Computed values

HSE06@PBE gives a (110) surface slab of gallium antimonide (about 9 Å thick, with As for the outermost Sb) a calculated E_g^dir of 1.257 eV.

DFT (PBEsol) predicts that the (100) surface of TiPdSi2 (space group Pmn21) (7.8 Å film) has a work function φ of 4.48 eV.

PBE+D3(BJ) predicts that a nanosheet of ordered Hf0.25Zr0.75Se2 (space group P-3m1, trigonal) (3 layers) has a calculated E_g^dir of 0.250 eV.

DFT (PBE) gives a (100) surface slab of InGa2P2As (about 8 Å thick (on the ordered crystal's own axes), with Sb for the outermost As) a nearest-neighbor distance averaged over all atoms of 2.425 Å, a z_max − z_min of the atomic positions of 7.421 Å and a nearest-neighbour separation between a substitutional atom and the host film of 2.647 Å.

DFT (PBEsol) gives InAlO3 (space group C2/m) a lowest zone-center optical phonon frequency (negative if imaginary) of 77.28 1/cm.

DFT (PBE) gives arsenic incorporated on the tin sublattice (site 3 of 4) in ordered Si0.5Sn0.5 (space group Pmm2, orthorhombic) (25% As) (remark: doubtful) a total spin moment per cell of 0.163 μ_B and a maximum site-projected spin moment of 0.044 μ_B.

PBE+D3(BJ) gives ordered Hf0.5Ti0.5Te5 (space group Amm2, orthorhombic) a cell volume per atom of 31.1 Å^3/atom.

DFT-LDA predicts that ordered Ta0.5Nb0.5N(100) surface (space group Imm2, orthorhombic) (7.3 Å film) has a nearest-neighbor distance averaged over all atoms of 2.116 Å, a separation of the film's two opposite outermost atomic planes of 5.688 Å and a minimum distance between any two atoms of 2.024 Å.

PBE+D3(BJ) gives a neutral chlorine self-interstitial in β-zirconium nitride chloride (24-atom cell) (remark: doubtful) a total spin moment per cell of 0.500 μ_B and a maximum site-projected spin moment of 0.180 μ_B.

DFT (PBE) predicts that Li substituting for Sn in SnC (space group Fm-3m) (1 in 16) has a unit-cell parameter a of 4.772 Å, an avg. dopant–NN distance (6 neighbors) of 2.510 Å and an atomic volume change ΔΩ/Ω_0 of -1.102 %.

DFT (PBE) gives titanium(IV) sulfide(110) surface (space group Pca2_1, orthorhombic) (12.7 Å film) a nearest-neighbor distance averaged over all atoms of 2.358 Å, a separation of the film's two opposite outermost atomic planes of 11.20 Å and a minimum distance between any two atoms of 2.193 Å.

r2SCAN meta-GGA gives RbInTe2(101) surface (space group I4/mcm, tetragonal) (8.5 Å film) a specific surface energy of 0.32 J m⁻².

r2SCAN meta-GGA predicts that Cs3TlPb4Br12 (space group Pm, monoclinic) (remark: doubtful: it includes the strain energy of another functional's geometry) has an E_mix (ref. CsPbBr3 and TlPbBr3, both Pnma) of 2.289 meV/atom.

MACE-MPA-0 (machine-learned potential) predicts that KRbPd3Te4 (space group Fdd2, orthorhombic) has an E_f of -0.64 eV per atom.

r2SCAN meta-GGA predicts that the (010) surface of Mo2CoS4 (space group C2/m) (8.0 Å film) has a calculated band gap of 0.00 eV.

HSE06 hybrid DFT gives InAl5P6 (space group P3m1, trigonal) a calculated widest DOS gap near the Fermi level E_F of 2.089 eV and a calculated occupied-unoccupied gap of 2.089 eV.